Simulation summary

In-Ga-Zn oxide (amorphous, 1:3:2 metal atomic ratio), Ga atom (bonded to 5 O at 1.85 to 2.04 Å), melt-quench model no. 3, without defects by r2SCAN (remark: such values missed their lab check; a learned potential made the glass) -> ⁷¹Ga quadrupole coupling C_Q (eQV_zz/h) -21.6 MHz, electric field gradient asymmetry parameter 0.88
Ru at the [001] Σ13 (510) symmetric tilt grain boundary in bcc Mo, one solute per 0.76 nm² of boundary area by PBEsol (remark: only its sign in r2SCAN was checked against measurements) -> ΔW_sep per solute atom (Rice-Wang), solute at the most stable site of either fracture surface, negative for embrittlement -0.31 eV